{"compound": "Si(111) surface with each outermost Si atom capped by one Cl atom", "system": "C atom (in C4H10AlO; bonded to 3 H and C; one of 2 alike) of reacted AlMe2(OiPr) (split into C4H10AlClO (with Cl from the slab, with no bond to the surface) and CH3 (on Si)), coverage 0.87 per nm²", "method": "r2SCAN on r2SCAN+rVV10 geometries", "remark": "other products may be lower", "Q_Bader of C (ground state) [e]": -0.01, "Bader charge on core-ionised C, counting the hole's positive charge [e]": -1.11, "Bader electron gain ΔN of the adsorbate in response to core ionization (overestimates the transferred charge)": 0.09, "range (max − min) of C 1s shifts over like atoms in the initial-state approximation [eV]": 0.09}